* cubic HfZrCo2 in Fm-3m: r²SCAN plasma frequency ω_p 4.40 eV, √⟨v_F²⟩ 5.22 ×10⁵ m/s, product of electrical resistivity ρ and carrier mean free path λ 14.1 ×10⁻¹⁶ Ω m², current spin polarization 46 %
* Sr4Ga3Al in Pmm2: r²SCAN plasma frequency ω_p 2.82 eV, √⟨v_F²⟩ 3.53 ×10⁵ m/s, product of electrical resistivity ρ and carrier mean free path λ 23.7 ×10⁻¹⁶ Ω m², ω_p,min 1.93 eV, highest plasma frequency ω_p in any direction 3.45 eV, ρλ product along the best axis 15.7 ×10⁻¹⁶ Ω m²
* tetragonal YAu4In in P4/mmm: r²SCAN plasma frequency ω_p 5.87 eV, √⟨v_F²⟩ 8.43 ×10⁵ m/s, product of electrical resistivity ρ and carrier mean free path λ 12.9 ×10⁻¹⁶ Ω m², ω_p,min 5.35 eV, highest plasma frequency ω_p in any direction 6.11 eV, ρλ product along the best axis 12.5 ×10⁻¹⁶ Ω m²
* Mg2Ru5B4 in Pbam: r²SCAN plasma frequency ω_p 3.18 eV, √⟨v_F²⟩ 3.22 ×10⁵ m/s, product of electrical resistivity ρ and carrier mean free path λ 17.5 ×10⁻¹⁶ Ω m², ω_p,min 2.43 eV, highest plasma frequency ω_p in any direction 3.89 eV, ρλ product along the best axis 11.4 ×10⁻¹⁶ Ω m²
* Li3ZnNb4O12 in P1: r²SCAN plasma frequency ω_p 2.07 eV, √⟨v_F²⟩ 2.52 ×10⁵ m/s, product of electrical resistivity ρ and carrier mean free path λ 30.3 ×10⁻¹⁶ Ω m², ω_p,min 1.64 eV, highest plasma frequency ω_p in any direction 2.50 eV, ρλ product along the best axis 21.4 ×10⁻¹⁶ Ω m²
* trigonal Pu2H2TeSe in P-3m1: r²SCAN plasma frequency ω_p 0.62 eV, √⟨v_F²⟩ 1.16 ×10⁵ m/s, product of electrical resistivity ρ and carrier mean free path λ 159 ×10⁻¹⁶ Ω m², ω_p,min 0.50 eV, highest plasma frequency ω_p in any direction 0.81 eV, ρλ product along the best axis 98.1 ×10⁻¹⁶ Ω m²
* monoclinic Ag2PtO4 in C2/m: r²SCAN plasma frequency ω_p 1.01 eV, √⟨v_F²⟩ 1.90 ×10⁵ m/s, product of electrical resistivity ρ and carrier mean free path λ 99.7 ×10⁻¹⁶ Ω m², ω_p,min 0.68 eV, highest plasma frequency ω_p in any direction 1.21 eV, ρλ product along the best axis 77.5 ×10⁻¹⁶ Ω m²
* orthorhombic BaPt3GeP in Cmcm: r²SCAN plasma frequency ω_p 3.21 eV, √⟨v_F²⟩ 4.89 ×10⁵ m/s, product of electrical resistivity ρ and carrier mean free path λ 25.4 ×10⁻¹⁶ Ω m², ω_p,min 2.47 eV, highest plasma frequency ω_p in any direction 3.59 eV, ρλ product along the best axis 21.9 ×10⁻¹⁶ Ω m²
* orthorhombic TiMo3B4 in Amm2: r²SCAN plasma frequency ω_p 5.00 eV, √⟨v_F²⟩ 4.59 ×10⁵ m/s, product of electrical resistivity ρ and carrier mean free path λ 9.85 ×10⁻¹⁶ Ω m², ω_p,min 4.93 eV, highest plasma frequency ω_p in any direction 5.05 eV, ρλ product along the best axis 9.22 ×10⁻¹⁶ Ω m²
* monoclinic Sr3Pd7Sb2 in P2/m: r²SCAN plasma frequency ω_p 3.20 eV, √⟨v_F²⟩ 5.01 ×10⁵ m/s, product of electrical resistivity ρ and carrier mean free path λ 25.6 ×10⁻¹⁶ Ω m², ω_p,min 2.52 eV, highest plasma frequency ω_p in any direction 3.52 eV, ρλ product along the best axis 21.3 ×10⁻¹⁶ Ω m²
* quadruple perovskite NaCu3Ru4O12: r²SCAN+U plasma frequency ω_p 2.68 eV, √⟨v_F²⟩ 3.35 ×10⁵ m/s, product of electrical resistivity ρ and carrier mean free path λ 23.8 ×10⁻¹⁶ Ω m², current spin polarization -100 %
* tetragonal Ba2SrAlO in P4/mmm: r²SCAN+rVV10 plasma frequency ω_p 1.90 eV, √⟨v_F²⟩ 3.44 ×10⁵ m/s, product of electrical resistivity ρ and carrier mean free path λ 48.7 ×10⁻¹⁶ Ω m², ω_p,min 1.81 eV, highest plasma frequency ω_p in any direction 2.07 eV, ρλ product along the best axis 41.5 ×10⁻¹⁶ Ω m²
* orthorhombic Sc2HfNi3 in Cmmm: r²SCAN plasma frequency ω_p 5.23 eV, √⟨v_F²⟩ 4.78 ×10⁵ m/s, product of electrical resistivity ρ and carrier mean free path λ 9.04 ×10⁻¹⁶ Ω m², ω_p,min 4.66 eV, highest plasma frequency ω_p in any direction 5.55 eV, ρλ product along the best axis 8.26 ×10⁻¹⁶ Ω m²
* cubic Zr4Rh7Si6 in Im-3m: r²SCAN plasma frequency ω_p 2.05 eV, √⟨v_F²⟩ 2.78 ×10⁵ m/s, product of electrical resistivity ρ and carrier mean free path λ 34.7 ×10⁻¹⁶ Ω m²
* Ag2TaF8 in C2/m: r²SCAN+rVV10 plasma frequency ω_p 1.62 eV, √⟨v_F²⟩ 3.66 ×10⁵ m/s, product of electrical resistivity ρ and carrier mean free path λ 68.2 ×10⁻¹⁶ Ω m², ω_p,min 0.03 eV, highest plasma frequency ω_p in any direction 2.80 eV, ρλ product along the best axis 22.8 ×10⁻¹⁶ Ω m²
* rhombohedral SrAgF6 in R-3m: r²SCAN plasma frequency ω_p 1.85 eV, √⟨v_F²⟩ 2.72 ×10⁵ m/s, product of electrical resistivity ρ and carrier mean free path λ 39.5 ×10⁻¹⁶ Ω m², ω_p,min 1.53 eV, highest plasma frequency ω_p in any direction 2.37 eV, ρλ product along the best axis 25.8 ×10⁻¹⁶ Ω m²